TASK predicts that Bi4P2Se3 in P-3m1 has a hole effective mass (harmonic mean over directions) of 0.287 mₑ.